cesium lead protactinium sulfide Cs<sub>2</sub>Pb<sub>2</sub>PaS<sub>6</sub> [C2/m, #12]
functional: r2SCAN+rVV10
lightness in the CIE L*a*b* color space: 52
CIE a*: -1
CIE 1976 b* coordinate: -7
colour coordinate C* (CIELAB): 7

SrNiGa<sub>4</sub> intermetallic [Cmcm, #63]
functional: r²SCAN
lightness in the CIE L*a*b* color space: 86
CIE a*: 1
CIE 1976 b* coordinate: 4
colour coordinate C* (CIELAB): 4

Au<sub>2</sub>Zn intermetallic [Immm, #71]
functional: r²SCAN
lightness in the CIE L*a*b* color space: 91
CIE a*: -1
CIE 1976 b* coordinate: 12
colour coordinate C* (CIELAB): 12

Co<sub>2</sub>Al intermetallic [Cmcm, #63]
functional: r²SCAN
lightness in the CIE L*a*b* color space: 76
CIE a*: 0.00
CIE 1976 b* coordinate: 5
colour coordinate C* (CIELAB): 5

ordered Hf<sub>0.5</sub>Zr<sub>4.5</sub>Al [P4/mmm, #123]
functional: r²SCAN
lightness in the CIE L*a*b* color space: 81
CIE a*: 0.00
CIE 1976 b* coordinate: 3
colour coordinate C* (CIELAB): 3

La<sub>5</sub>Ge<sub>3</sub>P [P6<sub>3</sub>/mcm, #193]
functional: r²SCAN
lightness in the CIE L*a*b* color space: 73
CIE a*: -2
CIE 1976 b* coordinate: 2
colour coordinate C* (CIELAB): 3

Sn<sub>5</sub>AsTe<sub>4</sub> [I4/mmm, #139]
functional: r2SCAN+rVV10
lightness in the CIE L*a*b* color space: 89
CIE a*: 2
CIE 1976 b* coordinate: 4
colour coordinate C* (CIELAB): 4

Hf2Cu2Ga3 [C2/m]
functional: r²SCAN
lightness in the CIE L*a*b* color space: 77
CIE a*: -2
CIE 1976 b* coordinate: 1
colour coordinate C* (CIELAB): 2

Ti<sub>2</sub>MoFe intermetallic [P4/mmm, #123]
functional: r²SCAN
lightness in the CIE L*a*b* color space: 78
CIE a*: 0.00
CIE 1976 b* coordinate: 1
colour coordinate C* (CIELAB): 1

nickel indium arsenide Ni<sub>3</sub>InAs [Pmmn, #59]
functional: r²SCAN
lightness in the CIE L*a*b* color space: 74
CIE a*: 2
CIE 1976 b* coordinate: 3
colour coordinate C* (CIELAB): 4

La<sub>4</sub>AsSeS<sub>2</sub> [P2/m, #10]
functional: r2SCAN+rVV10
lightness in the CIE L*a*b* color space: 45
CIE a*: -6
CIE 1976 b* coordinate: -18
colour coordinate C* (CIELAB): 19

LaInAl [Immm]
functional: r²SCAN
lightness in the CIE L*a*b* color space: 73
CIE a*: 2
CIE 1976 b* coordinate: -1
colour coordinate C* (CIELAB): 2

ScNiPb intermetallic [P-62m, #189]
functional: r²SCAN
lightness in the CIE L*a*b* color space: 77
CIE a*: -1
CIE 1976 b* coordinate: -4
colour coordinate C* (CIELAB): 4

barium aluminum silicide BaAl<sub>2</sub>Si<sub>2</sub> [I4/mmm, #139]
functional: r²SCAN
lightness in the CIE L*a*b* color space: 79
CIE a*: 0.00
CIE 1976 b* coordinate: 0.00
colour coordinate C* (CIELAB): 1

yttrium scandium oxide YSc<sub>2</sub>O<sub>4</sub> [Cmcm, #63]
functional: r²SCAN
lightness in the CIE L*a*b* color space: 50
CIE a*: 23
CIE 1976 b* coordinate: 43
colour coordinate C* (CIELAB): 49

Y<sub>5</sub>Ag<sub>2</sub>Bi intermetallic [I4/mcm, #140]
functional: r²SCAN
lightness in the CIE L*a*b* color space: 72
CIE a*: 3
CIE 1976 b* coordinate: 9
colour coordinate C* (CIELAB): 10

lanthanum zinc germanide La<sub>2</sub>Zn<sub>3</sub>Ge<sub>4</sub> [Cmce, #64]
functional: r²SCAN
lightness in the CIE L*a*b* color space: 81
CIE a*: 1
CIE 1976 b* coordinate: -1
colour coordinate C* (CIELAB): 1

LaRh [Cmcm]
functional: r²SCAN
lightness in the CIE L*a*b* color space: 81
CIE a*: -1
CIE 1976 b* coordinate: 2
colour coordinate C* (CIELAB): 3

SrMgRhZn [R3m]
functional: r²SCAN
lightness in the CIE L*a*b* color space: 80
CIE a*: 1
CIE 1976 b* coordinate: -2
colour coordinate C* (CIELAB): 3

WMnIr2 [P4/mmm]
functional: r²SCAN
lightness in the CIE L*a*b* color space: 83
CIE a*: -1
CIE 1976 b* coordinate: 0.00
colour coordinate C* (CIELAB): 1

Ni<sub>4</sub>Ga<sub>3</sub> intermetallic [R-3, #148]
functional: r²SCAN
lightness in the CIE L*a*b* color space: 74
CIE a*: 3
CIE 1976 b* coordinate: 9
colour coordinate C* (CIELAB): 9

Ta<sub>7</sub>W intermetallic [R-3m, #166]
functional: r²SCAN
lightness in the CIE L*a*b* color space: 71
CIE a*: 3
CIE 1976 b* coordinate: -3
colour coordinate C* (CIELAB): 4

B2 LaAs
functional: r2SCAN+rVV10
lightness in the CIE L*a*b* color space: 70
CIE a*: -3
CIE 1976 b* coordinate: -12
colour coordinate C* (CIELAB): 12

Nb<sub>12</sub>RhAu<sub>3</sub> intermetallic [Pmmm, #47]
functional: r²SCAN
lightness in the CIE L*a*b* color space: 85
CIE a*: -1
CIE 1976 b* coordinate: -1
colour coordinate C* (CIELAB): 1

Pb<sub>2</sub>SbBr [R-3m, #166]
functional: r2SCAN+rVV10
lightness in the CIE L*a*b* color space: 78
CIE a*: 0.00
CIE 1976 b* coordinate: -3
colour coordinate C* (CIELAB): 3

tetragonal Cu<sub>3</sub>AsS<sub>4</sub>
functional: r²SCAN
lightness in the CIE L*a*b* color space: 62
CIE a*: 1
CIE 1976 b* coordinate: -3
colour coordinate C* (CIELAB): 3

lanthanum ruthenium rhodium silicide La<sub>2</sub>RuRh<sub>3</sub>Si<sub>4</sub> [P-4m2, #115]
functional: r²SCAN
lightness in the CIE L*a*b* color space: 72
CIE a*: 1
CIE 1976 b* coordinate: 2
colour coordinate C* (CIELAB): 2

FeIr<sub>3</sub> intermetallic [Pm-3m, #221]
functional: r²SCAN
lightness in the CIE L*a*b* color space: 90
CIE a*: -2
CIE 1976 b* coordinate: 1
colour coordinate C* (CIELAB): 2

Ba<sub>3</sub>Mg<sub>4</sub>Ag<sub>4</sub> intermetallic [Immm, #71]
functional: r²SCAN
lightness in the CIE L*a*b* color space: 84
CIE a*: 1
CIE 1976 b* coordinate: 2
colour coordinate C* (CIELAB): 2

D019 Rh<sub>3</sub>Mo
functional: r²SCAN
lightness in the CIE L*a*b* color space: 86
CIE a*: 1
CIE 1976 b* coordinate: -3
colour coordinate C* (CIELAB): 3

magnesium platinum boride MgPt<sub>12</sub>B<sub>4</sub> [Im-3, #204]
functional: r²SCAN
lightness in the CIE L*a*b* color space: 81
CIE a*: -2
CIE 1976 b* coordinate: 12
colour coordinate C* (CIELAB): 12

cobalt rhodium telluride CoRh<sub>2</sub>Te<sub>6</sub> [C2/m, #12]
functional: r2SCAN+rVV10
lightness in the CIE L*a*b* color space: 79
CIE a*: -2
CIE 1976 b* coordinate: 1
colour coordinate C* (CIELAB): 3